First-principles data

Ru₂ZrSiGe (space group No. 123), 1:1 superlattice / rMS-RPBEl (remark: doubtful: the k-mesh, or the interpolation on it, may be too coarse) / density of states within about 0.4 eV of the Fermi level 0.436 states/eV per atom